First-principles data

germanium (Ge) by PBEsol => transverse elastic wave velocity in the polycrystal 3.009 km/s, Debye temperature (elastic) 348.4 K [expt.: transverse speed of sound 3.26 km/s, Debye temperature 375 K (0 K, from elastic constants)]
Al2AsSb (P-4m2) by PBEsol+D3(BJ)+SOC => transverse elastic wave velocity in the polycrystal 2.847 km/s, Debye temperature (elastic) 322.5 K
SnSiC2 (P3m1) by PBEsol => transverse elastic wave velocity in the polycrystal 4.651 km/s, Debye temperature (elastic) 650.7 K
Pt2AgZn (Pmmm, orthorhombic) by PBEsol => transverse elastic wave velocity in the polycrystal 1.768 km/s, Debye temperature (elastic) 241.5 K
MgNiO2 (P-3m1, trigonal) by rigid-ion Morse (force field) => transverse elastic wave velocity in the polycrystal 4.602 km/s, Debye temperature (elastic) 721.9 K
ordered AlAs0.875Sb0.125 (Pmm2, orthorhombic) by PBEsol => transverse elastic wave velocity in the polycrystal 3.158 km/s, Debye temperature (elastic) 364.4 K
NaCl-type cesium bromide by WC => transverse elastic wave velocity in the polycrystal 1.313 km/s, Debye temperature (elastic) 121.6 K [expt.: CsBr (CsCl type, Pm-3m): transverse speed of sound 1.413 km/s (single crystal, 286 K, Hill average of single-crystal constants, ultrasonic pulse); CsBr (Pm-3m): Debye temperature 125 K (from measurements near half the Debye temperature)]
wurtzite GaAs (P63mc) by r²SCAN => transverse elastic wave velocity in the polycrystal 2.972 km/s, Debye temperature (elastic) 346.2 K [expt.: GaAs (F-43m): transverse speed of sound 3.35 km/s (300 K), Debye temperature 360 K (effective value at 300 K)]